First-principles data

compound	space group	system	theory	remark	result
amorphous InGaZnO4 (cooled at 3 K/ps)	-	O atom (bonded to 1 In, 1 Ga and 1 Zn; to 1 In, 2 Ga and 1 Zn without the defect; 1.85 Å from the defect) at interstitial H (charge +1; as a hydroxyl; nearest metals Ga at 2.3 Å, Ga at 2.7 Å, In at 2.8 Å, Zn at 2.9 Å and In at 3.0 Å)	r²SCAN	such values missed their lab check; a learned potential made the glass; includes a lasting rearrangement of the glass	¹⁷O C_Q -2.94 MHz; η (EFG) 0.76
H-passivated Si(100)-2×1 (one H on every dimer atom) after an uptake of 0.8 HCl/nm²	-	recoil ejection of Cl from the surface, kick along the outward normal to the Cl atom, which has 1 Cl-Si bond to the surface and is outermost, 1.18 nm² cell at 0 K	r²SCAN molecular dynamics	this method missed its lab check on differences between elements' cohesive energies	Eth for recoil ejection 4.93 eV; recoil threshold energy normalised by the frozen-atom removal energy 1.19
Cu(100), with half a layer of Cl in fourfold hollows (c(2×2))	-	reaction SiMe3(NMe2) → C5H14NSi* + H* (by C-H scission, on the surface's metal atoms; SiMe3(NMe2) = (dimethylamino)trimethylsilane), 1.01 nm² cell	rev-vdW-DF2//r²SCAN+rVV10	not checked against measurements	reaction energy with the products still adsorbed, referenced to the separated reactants 0.23 eV
Er-doped monoclinic HfO2 (P21/c) with Er on 6.25% of cation sites and charge-compensating vacancies on 1.56% of O sites	-	clamped to the polar phase's (111) plane at 0% biaxial strain, in its own lowest orientation, one quasi-random Hf30Er2O63 cell	r²SCAN+rVV10	the monoclinic phase is strongly distorted	average effective coordination number of Er 6.5; average length of bonds to Er 2.273 angstrom; average effective coordination number of Hf 6.2; average length of bonds to Hf 2.114 angstrom; average effective coordination number of O 3.2; average length of bonds to O 2.124 angstrom
gas-phase electron-impact dissociative ionization ReS2 + e⁻ → S⁺ + ReS + 2e⁻	-	-	CCSD(T)//ωB97X-D3(BJ)	not checked against measurements; a large triples correction; a ground state's spin is unsure	minimum energy thermochemically required for the reaction at 0 K 15.32 eV
an intermediate of the gas-phase oxidative addition Ir(EtCp) + CH4 → IrH(EtCp)(CH3)	-	triplet, with both the old and the new bonds	ωB97M-V//ωB97X-D3(BJ)	not checked against measurements; strong spin-orbit coupling is left out	H − H(separated reactants) at 298 K -75.4 kJ mol⁻¹
pair of neutral Be and Os atoms in vacuum	-	lowest electronic state found, relative to the separate atoms	scalar-relativistic ωB97M-V	not checked against measurements	interatomic potential at 0.45 Å 662.3 eV; interatomic potential at 0.5 Å 482.7 eV; interatomic potential at 0.6 Å 270.8 eV
bulk rock salt (Fm-3m) AlN	-	-	PBEsol on r²SCAN+rVV10 geometries	not checked against measurements	energy above the bulk wurtzite phase (P63mc) 207.2 meV per cation
IrAl (CsCl prototype), Σ3 (111)[1-10] symmetric tilt grain boundary, Cu on Ir site	-	substituting on the most open Ir site, one solute atom per 0.62 nm²	r²SCAN	not checked against measurements	E_seg vs. substitutional solute in bulk IrAl (E_seg < 0: segregation favored) -0.51 eV
baddeleyite-type hafnia	-	(v_Hf–Si_Hf) defect complex, charge -4, C1 symmetry, atom: the defect's Si, with 4 O and 1 Hf as neighbours	r²SCAN	-	largest eigenvalue of the on-site force-constant matrix (all other atoms held fixed) 62.4 eV/Å²; middle eigenvalue of the on-site force-constant matrix with all other atoms held fixed 45.7 eV/Å²; on-site IFC (softest axis, other atoms fixed) 26.3 eV/Å²
freestanding ZrO2 membrane with (111) faces and 5 cation layers, derived from the polar oIII polymorph (Pca2_1)	-	polar axis c, with 6 H2O taken up on each face per 46 Å² cell	r²SCAN on r²SCAN+rVV10 geometries	not checked against measurements; includes the effect of the field from its faces' net charge	slab energy in excess of the bulk crystal and free H2O at 0 K, divided by the total area of both surfaces -0.655 J m-2; energy above the monoclinic bulk (space group P21/c), with H2O referenced to the free molecule at 0 K -137.3 meV per cation
loss of one F atom from adsorbed SiF2I2 to the Ni/Si-terminated NiSi(111) surface, leaving SiFI2* and F*	-	-	RPBE//rev-vdW-DF2	only an estimate, as no saddle converged	apparent activation barrier, referenced to the gas-phase reactant 1.46 eV
Nb2N	P-31m	Ru migration by the interstitial mechanism	HSE06 on r²SCAN geometries	not checked against measurements; a lower, disordered structure isn't counted; a hybrid on so coarse a k-mesh is unreliable in a metal	barrier to migration parallel to the (001) plane 0.57 eV
TaC (tantalum monocarbide)	Fm-3m	randomly distributed substitutional B on C sites, 2.9 per 100 lattice sites, or 6% of the C sites	PBEsol	-	d_min(B–B) 3.14 angstrom; minimum B–C nearest-neighbor distance 3.14 angstrom; minimum B–Ta nearest-neighbor distance 2.23 angstrom; d_min(C–C) 3.12 angstrom; minimum C–Ta nearest-neighbor distance 2.21 angstrom; d_min(Ta–Ta) 3.12 angstrom
nitrogen-on-oxygen substitutional defect in amorphous indium-gallium-zinc oxide (In:Ga:Zn molar ratio of 1:4:1)	-	at an O site originally bonded to Ga at 1.81 Å, Ga at 1.87 Å, Zn at 1.94 Å, Fermi level at the conduction band minimum, against ½N2 and ½O2	DD-PBE0	a learned potential made the glass; not checked against measurements, and a related check on crystals missed; a single hole may be bound too weakly; one site in one model	energy required to form the defect in charge state 0 4.72 eV
aqueous conversion of [Y(NH2OH)(H2O)7]³⁺ (square antiprismatic, singlet, ligand bound by 1 O on N, protonated at amine N) to [Y(NH2OH)(H2O)6]³⁺ (capped octahedral, singlet, ligand bound by 1 O on N, protonated at amine N)	-	balanced by liquid water; ligand, in any protonation state: hydroxylamine	ωB97M-V/SMD//B3LYP-D4 with no outer waters	not checked against measurements	standard ΔG at 25 °C 7.1 kJ mol⁻¹
CH2CHCHC* on Rh(211)	-	-	r²SCAN+rVV10//rev-vdW-DF2	the same calculation in rev-vdW-DF2 missed its lab check; the slab's lower magnetic state isn't used	formation energy relative to CH4(g) and H2(g) 2.99 eV
anosovite-type tantalum(V) nitride	-	Ge_Ta defect, on the 8f site with 6 N neighbours at a mean 2.09 Å	HSE06	not checked against measurements	(3+/2+) charge transition level above the VBM 0.89 eV; (3+/2+) charge transition level below the CBM 1.38 eV
CdS (cadmium sulphide)	P63mc	V_S at the I2 basal-plane stacking fault on (0001), charge 0	HSE06 on r²SCAN geometries	not checked against measurements	E_seg at the site nearest the fault plane, negative for binding 0.026 eV; minimum segregation energy among sites near the fault, negative if attractive -0.001 eV
Si-terminated PtSi(011) slab with As substituted at one Si site 3.1 Å below the surface	-	axes b < a < c	BEEF-vdW on rescaled rev-vdW-DF2 geometries	the same calculation in rev-vdW-DF2 missed its lab check on pure metals	ΔE for host + AsH3(g) → host with As in place of one Si + 3/2 H2(g) + Si(s) 0.51 eV; ΔE_seg (this site minus the equivalent site at 5.1 Å depth) 0.12 eV
added Ga atom in a-SiCN:H (H content 21 at.%)	-	charge +1, mean over cells' lowest sites	r²SCAN	the glass is a bond-switching model; the guest binds to a flaw of the glass in some cells	Bader effective charge of Ga, positive for electron loss 1.08 e; net spin moment 0 Bohr magnetons
Cu2O	Pn-3m	Cd on Cu's site, with the pure elements as reservoirs	HSE06	not checked against measurements	formation energy (EF = Eg/2) 1.02 eV; most stable charge state with the Fermi level at midgap 1 e; formation energy in the +1 charge state with the Fermi level at the valence band maximum 0.01 eV; formation energy in the 0 charge state with the Fermi level at the valence band maximum 1.28 eV; formation energy in the -1 charge state with the Fermi level at the valence band maximum 3.25 eV
(11-21) twin boundary in WC-type TaN	-	-	r²SCAN	not checked against measurements	work of separation, W_sep 4.79 J m-2
amorphous In-Ga-Zn oxide (In:Ga:Zn = 4:1:1)	-	O atom (neighbours In at 2.07 Å (which has 6 O), In at 2.16 Å (4 O), In at 2.28 Å (6 O), In at 2.51 Å (6 O); 3.25 Å from the defect) at an O vacancy (charge +1; the missing O was bonded to 2 In and 1 Ga; nearest metals In at 1.9 Å, In at 2.0 Å, Ga at 2.8 Å, In at 3.2 Å and In at 4.0 Å)	LAK on r²SCAN geometries	a learned potential made the glass; it may ionize in a larger cell; this form is never the stable one in HSE06	s-projected atomic spin population (PAW sphere) 0.004 electrons; on-site p spin magnetisation within the PAW radius 0.042 electrons
Zn12Y	I4/mmm	r2SCAN structure	HSE06	-	average carrier speed at the Fermi level 12.2 ×10⁵ m/s
hexagonal wurtzite Al0.67Sc0.33N with a cation-site Si fraction of 4.17% and an anion-site C fraction of 4.17%	-	stress-free, one quasi-random Al30Sc16Si2C2N46 cell, single domain	HSE06	not checked against measurements	stress-form piezoelectric constant (e33) 2.50 C m⁻²; stress-form piezoelectric constant (e31) -0.73 C m⁻²; stress-form piezoelectric constant (e15) -0.23 C m⁻²; clamped-film piezoelectric coefficient e31,f -2.24 C m⁻²
amorphous indium zinc oxide with an atomic In:Zn ratio of 1:3	-	H atom (neighbours Zn at 1.67 Å (which has 3 O), Zn at 1.71 Å (4 O); nearest O at 2.44 and 2.55 Å) at interstitial H (charge -1; as H on metal; nearest metals Zn at 1.7 Å, Zn at 1.7 Å, Zn at 2.6 Å, Zn at 2.6 Å and Zn at 2.7 Å)	LAK on r²SCAN geometries	such values missed their lab check, which had only other elements; a learned potential made the glass; usually not the lowest form at this charge	²H C_Q 0.051 MHz; η (EFG) 0.51
antimony-doped Hf0.5Zr0.5O2 in the polar Pca2_1 phase, Sb on 18.8% of cation sites with compensating V_O on 4.69% of O sites	-	stress-free, one quasi-random Hf13Zr13Sb6O61 cell, single domain, axis 1 the long one and 3 along the polarization as counted from fluorite	PBEsol	not checked against measurements; uncertain, as one strain is very soft	piezoelectric charge constant d33 -1.5 pm/V; piezoelectric charge constant d31 -4.6 pm/V; piezoelectric charge constant d32 -2.7 pm/V; piezoelectric charge constant d15 -7.7 pm/V; piezoelectric charge constant d24 5.9 pm/V
Ir(111) with 1.0 F per nm² on its terrace	-	etch step *IrF4 + *F → IrF5(g) (the Ir is an adatom, and takes F from the terrace), 1.02 nm² cell	rev-vdW-DF2//r²SCAN+rVV10	not checked against measurements; a higher saddle may lie on the way; other bonds change too	barrier height 0.77 eV; Ea,rev (from the adsorbed products) 0.43 eV
β-silicon nitride	-	(v_N–P_Si) defect complex, charge -3, spin 1/2, on the N site with 3 Si at a mean 1.74 Å, about Cs symmetry, nucleus: Si with 4 N at 1.62 to 1.77 Å, 3.41 Å from the atom with the most spin	PBEsol on HSE06 geometries	its atoms moved far from the named sites; the isotropic part lacks core polarization	isotropic HFCC of ²⁹Si 7.11 MHz; axial component b of the ²⁹Si hyperfine tensor (A∥ = a + 2b) -0.38 MHz
H interstitial near the interface of pseudomorphic Al0.5Ga0.5N with GaN(0001)	-	2.4 Å into the Al0.5Ga0.5N from interface 1, the Ga face, (0001), of GaN against Al0.5Ga0.5N, bonded to 1 N at charge +1, bonded to 2 Al + 1 Ga at charge -1	HSE06	one site in one model; one charge is only metastable; its depth differs with its charge; this method missed its lab check; includes rebonding	vertical trap level above EV of GaN, charge state 0 → +1 0.09 eV; relaxation energy after the vertical transition from charge 0 to +1 3.57 eV; total mass-weighted displacement, +1/0 8.2 amu^½ Å
4H-SiC	P63mc	interstitial N, 4H polytype, charge +2, spin 1/2, about Cs symmetry, nucleus: Si with 4 C at 1.84 to 1.90 Å, 2.65 Å from the atom with the most spin	HSE06	-	spin density integrated over the atom's Voronoi cell 0.058 electrons; s-projected spin magnetization within the atom's PAW sphere 0.005 electrons; spin-up minus spin-down p occupation in the atom's PAW sphere 0.038 electrons; d contribution to the site's PAW-sphere spin magnetisation 0.009 electrons